Computed values

Ca2PtIn in Amm2 / DFT-r2SCAN / mean atoms-in-molecules (AIM) basin volume for Ca: 15.7 Å^3 / mean atoms-in-molecules (AIM) basin volume for Pt: 39.5 Å^3 / mean atoms-in-molecules (AIM) basin volume for In: 36.3 Å^3
KBeCmF6 in P21/m / DFT-r2SCAN / mean atoms-in-molecules (AIM) basin volume for K: 19.6 Å^3 / mean atoms-in-molecules (AIM) basin volume for Be: 1.3 Å^3 / ⟨V_Bader⟩(Cm): 16.2 Å^3 / mean atoms-in-molecules (AIM) basin volume for F: 14.8 Å^3
triclinic Cr₃Mn₃Nb₂O₁₆ in P1, no. 1 / r2SCAN+U / mean atoms-in-molecules (AIM) basin volume for Mn: 6.8 Å^3 / mean atoms-in-molecules (AIM) basin volume for Cr: 7.5 Å^3 / mean atoms-in-molecules (AIM) basin volume for Nb: 9.2 Å^3 / mean atoms-in-molecules (AIM) basin volume for O: 12.9 Å^3
orthorhombic CuZnZr in Immm, no. 71 / DFT-r2SCAN / mean atoms-in-molecules (AIM) basin volume for Zr: 15.0 Å^3 / mean atoms-in-molecules (AIM) basin volume for Cu: 16.2 Å^3 / mean atoms-in-molecules (AIM) basin volume for Zn: 16.2 Å^3